Calculated properties

Crystal	Space group	Functional	Remark	max. long-lived d moment (PM state) [μB]	Highest instantaneous on-site magnetic moment of the d electrons [μB]
Cs2CuMnI6	I4/mmm	PBEsol+DMFT	doubtful: differences from other cells or methods may come from unequal k-meshes, smearings or other settings	4.549	4.604